[r2SCAN] wurtzite gallium(III) nitride (No. 186), complex of a Mg dopant on a Ga site and a Li dopant on a Ga site (MgGa–LiGa), charge -1, C1 but nearly Cs symmetry, local vibrational mode: the 5th highest of 5, in a phonon gap: fraction of the mode's kinetic energy localized on the defect's Li atom = 0.46, fraction of the mode's kinetic energy on a nearby Mg atom = 0.10, fraction of the mode's kinetic energy on one N atom 2.01 Å from the defect Li atom = 0.09, angle between the c axis and the displacement of the defect Li atom = 67 °